DFT results

RuHfSi [F-43m, No. 216] by PBEsol -> elastic modulus C$_{44}$ 33.31 GPa, ν (Hill average) 0.398, longitudinal sound speed in the polycrystalline material 4.743 km/s, transverse elastic wave velocity in the polycrystal 1.949 km/s, Debye temperature from elastic constants 251.8 K
ZnTe [P6$_{4}$22, No. 181], +2.25% biaxial strain in the (0001) plane by PBE -> lowest zone-centre optic mode frequency (negative when imaginary) 40.60 cm^-1